Computed values

Task: estimate the r²SCAN+rVV10 result for MnNb2S4 [Pc].
Answer: maximum on-site magnetic moment 4.15 μ_B, net magnetization 0.00 T and energy of the lowest non-ferromagnetic order relative to the ferromagnetic state -35.3 meV per magnetic atom

Q: What does hybrid DFT (HSE06) give for delafossite ScAgO2 [R-3m, no. 166]?
A: The calculated smallest valence-to-conduction band separation at the same k-point is 4.15 eV.

Task: estimate the r²SCAN+U+rVV10 result for chromium oxybromide [Pmmn, no. 59].
Answer: calculated density 4.71 g cm⁻³ and formation energy ΔEcp relative to the most competing phases 59 meV/atom

Q: What does r²SCAN+U give for K2MnMo2O8 [P1]?
A: The volume is 17.1 Å³ per atom.

Task: estimate the DFT (PBE) result for ordered Sc3Ga0.5Al0.5 [P-6m2, no. 187].
Answer: calculated band-gap energy 0.00 eV

Task: estimate the DFT (r2SCAN) result for HfIr3Si2 [P-3m1].
Answer: calculated density 15.05 g cm⁻³, cohesive energy (E_coh) 6.98 eV/atom and Fermi-level density of states 0.45 per eV per atom

Q: What does r²SCANh give for Mg9B2N8 [P6_3/mmc, no. 194]?
A: The formation energy from the elements is -0.99 eV/atom.

Q: What does DFT (r2SCAN) give for VTiLi2O4 [P-1, no. 2]?
A: The volume is 8.6 Å³ per atom.